Calculated properties

ordered Cd0.6Hg0.4S0.6Se0.4 (R3m, rhombohedral), -1.5% biaxial strain in the (0001) plane; DFT-PBE; strain normal to the (0001) plane 1.256 %
2H-NbSe2, -1% biaxial strain in the (0001) plane; r2SCAN+D3(BJ); strain normal to the (0001) plane 0.632 %
Bi2Sb4Te9 (P-3m1, trigonal), -4.5% biaxial strain in the (0001) plane; r2SCAN+D3(BJ); strain normal to the (0001) plane 4.940 %
ordered In0.4Ga0.6N (R3m, rhombohedral), -2.4% biaxial strain in the (0001) plane; DFT-PBEsol; strain normal to the (0001) plane 1.271 %
HgZnSSe (R3m), -1.5% biaxial strain in the (0001) plane; DFT-PBEsol; strain normal to the (0001) plane 1.227 %
ordered MoS0.25Se1.75 (P3m1, trigonal), +1% biaxial strain in the (0001) plane; r2SCAN+D3(BJ); strain normal to the (0001) plane -0.407 %
LiNbO3-type ZnGeO3 (R3c, rhombohedral), -2% biaxial strain in the (0001) plane; DFT-PBEsol; strain normal to the (0001) plane 1.615 %
Cd2ZnS2Se (P3m1), +1.5% biaxial strain in the (0001) plane; DFT-PBEsol; strain normal to the (0001) plane -1.169 %
Ga8N5P3 (P3m1, trigonal), +1.5% biaxial strain in the (0001) plane; DFT-PBE; strain normal to the (0001) plane -0.815 %
VTiBa2S6 (P-3m1, trigonal), +2% biaxial strain in the (0001) plane; DFT-PBE; strain normal to the (0001) plane -0.655 %
VZrS2Se2 (P-3m1), -1.5% biaxial strain in the (0001) plane; PBE+D3(BJ); strain normal to the (0001) plane 0.758 %
ordered In0.75Ga0.25Se0.5S0.5 (R3m, rhombohedral), +3% biaxial strain in the (0001) plane; PBE+D3(BJ); strain normal to the (0001) plane -2.224 %
In2Sc2YN5 (R3m, rhombohedral), +1.5% biaxial strain in the (0001) plane; DFT-PBE; strain normal to the (0001) plane -0.778 %
In2Ag3Au (P-6m2, hexagonal), +1.2% biaxial strain in the (0001) plane; DFT-PBEsol; strain normal to the (0001) plane -0.646 %
ordered Mg0.25Zn0.75Se (P3m1, trigonal), +4.5% biaxial strain in the (0001) plane; DFT-PBE; strain normal to the (0001) plane -2.721 %
ordered GaTe0.5Se0.5 (P3m1, trigonal), -0.8% biaxial strain in the (0001) plane; PBE+D3(BJ); strain normal to the (0001) plane 0.554 %
NbW3S8 (P-6m2), -1% biaxial strain in the (0001) plane; PBE+D3(BJ); strain normal to the (0001) plane 0.283 %
In3GaSe3S (P3m1), -3% biaxial strain in the (0001) plane; PBE+D3(BJ); strain normal to the (0001) plane 1.768 %
ordered PbS0.5Se0.25Te0.25 (R3m, rhombohedral), -3% biaxial strain in the (0001) plane; DFT-PBE; strain normal to the (0001) plane 3.046 %
ordered Mg0.5Zn0.5O (R-3m, rhombohedral), -3% biaxial strain in the (0001) plane; DFT-PBEsol; strain normal to the (0001) plane 1.892 %
ordered Zr0.5Ti0.5S2 (P-3m1, trigonal), +2% biaxial strain in the (0001) plane; PBE+D3(BJ); strain normal to the (0001) plane -0.779 %
MoTaS4 (P-6m2, hexagonal), +2.4% biaxial strain in the (0001) plane; PBE+D3(BJ); strain normal to the (0001) plane -0.524 %
IrNi3Si8 (R-3m), +1.2% biaxial strain in the (0001) plane; DFT-PBE; strain normal to the (0001) plane -0.797 %
Mg2Zn2SSe3 (P3m1), +1% biaxial strain in the (0001) plane; DFT-PBEsol; strain normal to the (0001) plane -0.777 %
ordered LiTa0.5Nb0.5O3 (R-3, rhombohedral), +1.2% biaxial strain in the (0001) plane; DFT-PBEsol; strain normal to the (0001) plane -0.854 %
Pb2Rh3S2 (R-3m, rhombohedral), -2% biaxial strain in the (0001) plane; DFT-PBEsol; strain normal to the (0001) plane 1.628 %
WMoN2 (P-6m2), -2.4% biaxial strain in the (0001) plane; DFT-PBEsol; strain normal to the (0001) plane 1.795 %
ordered Sc0.5In0.5N (P3m1, trigonal), +2.4% biaxial strain in the (0001) plane; DFT-PBE; strain normal to the (0001) plane -3.173 %
ordered Ta0.5Nb0.5Fe2In (R-3m, rhombohedral), +1.2% biaxial strain in the (0001) plane; DFT-PBE; strain normal to the (0001) plane -0.838 %
Al2S3 (R-3c, rhombohedral), +1.5% biaxial strain in the (0001) plane; DFT-PBE; strain normal to the (0001) plane -0.853 %
α-Fe2O3, +1.5% biaxial strain in the (0001) plane; DFT-r2SCAN; strain normal to the (0001) plane -1.441 %
B6N5P (R3, rhombohedral), -3.6% biaxial strain in the (0001) plane; DFT-PBEsol; strain normal to the (0001) plane 0.631 %